rev-vdW-DF2 predicts that CH₃CH(CH₃)OH on the (0001) surface of ruthenium has a shortest interfacial O–Ru bond, adsorbate O to surface Ru of 2.26 Å, an intra-adsorbate C–C bond length of 1.51 Å and an internal C-O bond length of the adsorbate of 1.47 Å.
LAK on r2SCAN geometries gives a Ga atom (neighbours O at 1.84, 1.84, 1.86 and 1.88 Å; nearest metal Ga at 2.98 Å; 2.39 Å from the defect) at interstitial H (charge +1; as a hydroxyl; nearest metals Ga at 2.4 Å, Zn at 2.5 Å, Zn at 2.7 Å, Zn at 2.8 Å and Ga at 2.9 Å) in glassy InGaZnO₄ (remark: such values missed their lab check; a learned potential made the glass; includes a lasting rearrangement of the glass) a ⁷¹Ga QCC (C_Q) of 13.8 MHz and an EFG asymmetry parameter η of 0.62.
PBE0-D3(BJ)//ωB97X-D3(BJ) gives the gas-phase dissociative electron attachment e⁻ + Si(allyl)F3 → Si(allyl)F2⁻ (rearranged) + F (remark: not checked against measurements) a thermochemical threshold Eth(0 K) of 4.99 eV.
r2SCAN+rVV10 gives the reaction Zr-O + HCl → Zr-Cl + H-O of one molecule with one Zr-O bond in ZrO₂ with an amorphous structure (one representative bond, d(Zr–O) = 2.02 Å, forming ∠Zr–O–Zr = 107° and 145°, attacked Zr bound to 7 O, leaving O to 3 Zr) (remark: this method missed its lab check on reaction energies; a learned potential made the glass; other bonds change too; the search is unsure in glasses with a metal; the molecule falls apart with no barrier; the attacked bond doesn't fully break) a ΔG of reaction at 25 °C, 1 bar per gas of 1.62 eV, a ΔG of reaction at 400 °C, 1 bar per gas of 2.27 eV and a ΔG of reaction at 900 °C, 1 bar per gas of 3.11 eV.
rev-vdW-DF2 gives the band of the antisymmetric Si-N stretch of NH bonded to two Si (one mode per cell) at the reacting site after the step N-H* + SiMe3(NMe2) → N-SiMe3* + HNMe2 on (101)-oriented alpha-cristobalite SiO₂ with 4.9 surface NH₂ sites per nm² (lateral cell size 1.6 nm²) (remark: one of several forms of this termination; the product may have lower forms) a mean internuclear distance r of the bonds taking part in the stretch of 1.726 Å.
HSE06 predicts that a phosphorus-on-silicon substitution in beta-Si₃N₄ (P6₃/m, hexagonal) (charge -2, spin 1/2, about C1 symmetry, nucleus: N with 3 Si at 1.72 to 1.75 Å, 3.04 Å from the atom with the most spin) (remark: this charge is never the stable one) has a smallest-magnitude principal value of the ¹⁴N hyperfine tensor of 2.55 MHz, a ¹⁴N HFC principal value Aii (second largest in magnitude) of 2.62 MHz, a principal ¹⁴N hyperfine coupling constant of largest magnitude of 7.67 MHz and a core-polarization correction to the ¹⁴N Fermi-contact hyperfine coupling of -1.50 MHz.
HSE06-D3(BJ)//r2SCAN+rVV10 gives the etch reaction AlF3(s) + 3 HCl(g) → AlCl3(g) + 3 HF(g) of AlF₃(s) (R-3c) (remark: only r2SCAN+rVV10 has a lab check's verdict) an overall reaction energy per removed atom of 3.60 eV.
HSE06 gives the complex formed by gold at a substitutional site and the oxygen interstitial in diamond cubic Si (0 charge state, S = 1/2, symmetry close to Cs) a N↑ − N↓ summed over all Au atoms of 0.17 electrons, a N↑ − N↓ summed over all O atoms of 0.00 electrons and a N↑ − N↓ summed over all Si atoms of 0.83 electrons.